Crystal; Space group; System; Functional; Remark; Result
beta-Si₃N₄; P6₃/m; silicon–hydrogen defect pair (Si_N–Hᵢ), charge +1, spin 1/2, on the N site with 3 Si at a mean 1.74 Å, about Cs symmetry, nucleus: Si with 3 N at 1.72 to 1.75 Å and 1 Si at 2.19 Å, 2.19 Å from the atom with the most spin, mean of 2 alike; DD-PBE0 on HSE06 geometries; "this charge is never the stable one; the isotropic part lacks core polarization"; "A_iso(²⁹Si) -24.1 MHz; anisotropic HF interaction constant b for ²⁹Si (defined by A∥ = a + 2b) -4.39 MHz"
CO₂* → CO* + O* over Mo(110) with a CO precoverage of 10.7 per nm²; -; surface cell area 1.12 nm²; rev-vdW-DF2; the saddle is mainly another motion than the bond's breaking; "C-O bond length in the transition state (breaking bond) 1.37 angstrom; absolute value of the transition-state imaginary frequency, frozen slab 157 cm⁻¹; net Bader charge of the adsorbate at the transition state -1.12 e; zero-point energy correction to the forward activation energy -0.06 eV"